Calculated properties

crystal & space group & case & theory & remark & result \\
\hline
Ca1 Pb2 S3 & P$\bar{3}$m1, no. 164 & - & GGA-PBEsol & - & CBM effective mass 0.22 m_0 \\
Ba1 Cu2 Ga5 & Immm, no. 71 & - & SevenNet-0 (machine-learned potential) & - & enthalpy of formation -0.30 eV atom⁻¹ \\
HgBr$_2$ (mercury dibromide) & Cmc2$_1$, no. 36 & under 1.5 GPa pressure & optB88-vdW & doubtful; without LO-TO splitting & highest-frequency Γ mode without LO–TO splitting 173 cm^-1 \\
Ni4 Pt3 Si1 & P4/mmm, no. 123 & under 9 GPa pressure & GGA-PBEsol & - & mean atomic volume 11.8 Å^3/atom \\
Bi2 Ni1 O9 Sr3 & P$\bar{3}$m1, no. 164 & - & revTPSS & - & computed VBM–CBM gap 0.00 eV \\
TeO3 & Ama2 & - & r2SCAN+D3(BJ) & - & CBM effective mass 0.47 m_0 \\
Fe1 Ni1 Sb2 Zr4 & Pm, no. 6 & lattice fixed to that of Zr$_4$FeNiAs$_2$ & r²SCAN & - & DOS near E$_F$ (about ±0.2 eV) 0.701 states/eV per atom \\
In3 Ir1 O1 & R$\bar{3}$c, no. 167 & - & OFR2 & - & DOS near E$_F$ (about ±0.2 eV) 0.264 states/eV per atom \\